Simulation summary

Q: What does DD-r2SCANH+SOC give for SeO2 (Pmc21)?
A: The calculated widest gap in the density of states around EF is 5.707 eV and the calculated gap between the highest occupied and lowest unoccupied levels is 5.707 eV.